First-principles data

At the r²SCAN level, FeCo2Ni9 (space group P4/mmm, #123) (at p = 2 GPa) shows an electronic density of states near the Fermi level (within about 0.4 eV) of 0.949 states/eV per atom, a degree of spin polarisation around EF of -70.90 %, a maximum local spin moment of 3.179 Bohr magnetons and an atomic orbital magnetic moment (most magnetic element) of 0.052 Bohr magnetons.
At the LDA level, AgSb2Br12 (space group P-1, #2) (under biaxial strain of +2.4% in the (001) plane) shows an electronic density of states near the Fermi level (within about 0.4 eV) of 0.564 states/eV per atom.
At the mBEEF level, RhPdIn2 (space group Pm-3m, #221) shows an electronic density of states near the Fermi level (within about 0.4 eV) of 0.482 states/eV per atom.
At the r2SCAN+SOC level, Ti7P3 (space group P63mc) (on the lattice of Sc7P3) shows an electronic density of states near the Fermi level (within about 0.4 eV) of 1.197 states/eV per atom.
At the r2SCAN+rVV10 level, Nb2Re2S5Te3 (space group P3m1, #156) (under biaxial strain of +2% in the (0001) plane) shows an electronic density of states near the Fermi level (within about 0.4 eV) of 0.723 states/eV per atom.
At the GGA-PBEsol level, TaNb2Co8Al (space group R3m, #160) (-0.5% uniaxial deformation along [0001]) shows an electronic density of states near the Fermi level (within about 0.4 eV) of 1.328 states/eV per atom, a maximum local spin moment of 0.001 Bohr magnetons, a strain energy of 0.330 meV/atom and a longitudinal stress in uniaxial tension (+) or compression (−) of -1.698 GPa.
According to OFR2, ZrPtGe (space group Pnma, #62) has an electronic density of states near the Fermi level (within about 0.4 eV) of 0.276 states/eV per atom.
At the GGA-PBEsol level, Ag2Cu4Ni3Sn3 (space group P3m1, #156) shows an electronic density of states near the Fermi level (within about 0.4 eV) of 0.403 states/eV per atom.
According to vdW-DF3-opt1, Ti3Ni4Ge4 (space group Immm, #71) (under biaxial strain of -0.5% in the (001) plane) has an electronic density of states near the Fermi level (within about 0.4 eV) of 0.603 states/eV per atom, a strain energy of 0.848 meV/atom and a mean in-plane stress σ∥ (positive = tensile) of -1.657 GPa.
According to GGA-PBEsol, ZrTi6C2N5 (space group Cm, #8) (-1% uniaxial deformation along [010]) has an electronic density of states near the Fermi level (within about 0.4 eV) of 0.338 states/eV per atom, a strain energy of 1.754 meV/atom and a longitudinal stress in uniaxial tension (+) or compression (−) of -6.007 GPa.
At the vdW-DF3-opt2 level, Au3Ga3S3Te2Se (space group Cm) shows an electronic density of states near the Fermi level (within about 0.4 eV) of 0.259 states/eV per atom.
According to rev-vdW-DF2, Ti5S2Se4Te4 (space group P3m1, #156) has an electronic density of states near the Fermi level (within about 0.4 eV) of 0.502 states/eV per atom.
According to r²SCAN, Ti3AlC2 (titanium aluminium carbide 312) (space group P6_3/mmc, #194) (under biaxial strain of -1% in the (11-20) plane) has an electronic density of states near the Fermi level (within about 0.4 eV) of 0.292 states/eV per atom, a strain energy of 3.128 meV/atom and a mean in-plane stress σ∥ (positive = tensile) of -4.026 GPa.
According to GGA-PBEsol, LaMnPtGe2 (space group I-4m2, #119) has an electronic density of states near the Fermi level (within about 0.4 eV) of 0.647 states/eV per atom and a maximum local spin moment of 3.273 Bohr magnetons.
At the r²SCAN level, MnNi7 (space group P4/mmm, #123) shows an electronic density of states near the Fermi level (within about 0.4 eV) of 1.058 states/eV per atom, a degree of spin polarisation around EF of -65.08 % and a maximum local spin moment of 3.749 Bohr magnetons.
According to r²SCAN, HfZr6In (space group Amm2) (+0.8% uniaxial strain along [001]) has an electronic density of states near the Fermi level (within about 0.4 eV) of 1.161 states/eV per atom, a strain energy of 0.545 meV/atom and a longitudinal stress in uniaxial tension (+) or compression (−) of 0.841 GPa.